{"formula": "reaction Ru(Me-amd)2(CO)2* → Ru(Me-amd)(CO)2* + Me-amd* on Ru(10-15) precovered with 1.8 Me-amd per nm²", "case": "1.69 nm² cell, Me-amd: N,N'-dimethylacetamidinate", "xc": "RPBE//rev-vdW-DF2", "remark": "the barrier may be far too high, as the path may not begin at the reactant's lowest pose; the top lies below the separated reactants or products", "transition-state energy relative to the gas-phase reactant [eV]": 0.92}